compound & space group & method & result \\
\hline
La$_{2}$FeAgC & P4/mmm & r²SCAN & absorption of a small sphere in water (400 to 700 nm) 21 μm²/μm³; absorption of a small sphere in water (700 to 1350 nm) 7.6 μm²/μm³ \\
MnGe(BO3)2 & R-3 & r2SCAN+U & hole mass (in the ab plane) 6.0 m_e; hole mass (along c) 8.9 m_e \\